First-principles data

Crystal, Space group, Case, Functional, Remark, Result
monoclinic ScBiO₃, Cc, "(100)-plane biaxial strain: +3%, cell clamped out of plane", HISS+SOC, -, calculated band gap 4.21 eV
monoclinic Na₂LaScSeS₃, Pm, "biaxial ε_∥ = +2%, (010) plane", optB86b-vdW, -, volume 23.9 Å³/atom
hexagonal Ti₂Sn, P6₃/mmc, "biaxial ε_∥ = -3%, (0001) plane", PET-OMat-S (machine-learned potential), -, lowest optical phonon at the zone centre (negative if imaginary) -53.33 cm⁻¹
TlInS, Cmcm, -0.8% biaxial strain in the (001) plane, MVS, -, density of states within about 0.2 eV of the Fermi level 0.161 states/eV per atom
orthorhombic ordered SnS₀.₂₅Se₀.₇₅, Pmmm, -, GGA-PBEsol, -, lattice constant a 4.169 Å; lattice constant b 5.903 Å; lattice constant c 8.338 Å; density 6.019 g/cm³; mean distance to the nearest neighbour 2.929 Å
double perovskite NaLa₂TaO₆, -, +1% [100] uniaxial strain, r²SCAN, -, static dielectric constant 27.3
orthorhombic Bi₂S₂Se, Immm, -, GGA-PBEsol, without LO-TO splitting, highest zone-center phonon frequency 213 cm-1
tetragonal Sr₂AuO₄, I4/mmm, using the Sr₂CuO₄ cell parameters, GGA-PBEsol, without LO-TO splitting, highest zone-center phonon frequency 925 cm-1
rhombohedral ordered ScSe₀.₅S₀.₅, R3̄m, -, MACE-MPA-0 (machine-learned potential), -, volume 19.1 Å³/atom
Sr2ZnCd3Ge2Si2, C2, -, PET-OMat-S (machine-learned potential), -, lowest optical phonon at the zone centre (negative if imaginary) 12.90 cm⁻¹
orthorhombic ordered In₀.₂₅Ga₀.₅Al₀.₂₅, Pmmm, -, r²SCAN, -, "density of states within about 0.2 eV of the Fermi level 0.390 states/eV per atom; mean Fermi velocity 10.71 10⁵ m/s; Drude plasma energy (mean over directions) 9.886 eV; resistivity times mean free path, ρλ (mean over directions) 7.121 10⁻¹⁶ Ω m²"
K2NiF4-type C2S, -, -, GGA-PBEsol, without LO-TO splitting, highest zone-center phonon frequency 738 cm-1
SrCaTi2O6, Imm2, -, LDA, -, volume 11.2 Å³/atom
TlSiP, R3m, -, MACE-MPA-0 (machine-learned potential), -, volume 25.1 Å³/atom
cubic ScGaF₆, Fm3̄m, -, PET-MAD-S 1.6 (machine-learned potential), -, formation energy -3.59 eV/atom
monoclinic InGaAlP₃, Cm, -, r²SCAN, -, formation energy -0.54 eV/atom
Ga2AlPAs2, P3m1, -, PET-OMat-S (machine-learned potential), -, bulk modulus 66 GPa
Y2Sc2AlN5, R3m, -, PET-OMAD-S+D3(BJ) (machine-learned potential), -, bulk modulus 196 GPa
La2AgP2O, C2/m, -, GGA-PBEsol, -, volume 20.4 Å³/atom
NiAu8, I4/mmm, -, EAM (force field), -, volume 16.4 Å³/atom
orthorhombic Nb₄Ni, Fmmm, under an applied pressure of 4 GPa, r²SCAN, -, lattice constant a 3.395 Å; lattice constant b 4.282 Å; lattice constant c 22.18 Å; density 8.866 g/cm³; mean distance to the nearest neighbour 2.634 Å; shortest distance from Ni to its first shell of neighbours 2.569 Å
rhombohedral ordered ZnSe₀.₅Te₀.₅, R3m, "biaxial ε_∥ = +3%, (0001) plane", r²SCAN, -, volume 26.7 Å³/atom
monoclinic CsKLi₂ZrSe₄, P2, -3% [100] uniaxial strain, HSE, -, calculated band gap 3.34 eV
monoclinic NbRh, P2₁/m, -, optB86b-vdW, -, formation energy -0.39 eV/atom
cubic lead diselenide (PbSe₂), Pa3̄, -, SevenNet-0 (machine-learned potential), -, volume 32.4 Å³/atom
hexagonal HfZrCS, P6₃mc, -, OFR2, -, volume 14.9 Å³/atom
trigonal MgBi₂O₆, P3̄1m, -, r²SCAN, -, formation energy -1.28 eV/atom
trigonal Zr₂TaC₃, P3̄m1, -, LDA, -, formation energy -0.88 eV/atom
orthorhombic Ba₂In₂AgAuSe₂Te₄, Amm2, -, PET-OMAD-S (machine-learned potential), without LO-TO splitting, highest zone-center phonon frequency 169 cm-1
Zr5TiN6, P-3m1, -, HSE, doubtful: it includes the strain energy of another functional's geometry, formation energy -1.82 eV/atom
rhombohedral KMg₄Sb₃, R3̄m, -, r²SCAN, -, lattice constant a 4.729 Å; lattice constant c 37.77 Å; density 3.415 g/cm³; mean distance to the nearest neighbour 2.899 Å
rhombohedral Ga₅Al₂P₄As₃, R3m, -, r²SCAN, doubtful, mean electron effective mass 0.16 m_e